Computed values

BaIrIn2 in Cmcm, face: (0 1 0), rich: In | r²SCAN | (010) surface energy for the lowest-energy termination under the most In-rich conditions 0.51 J/m2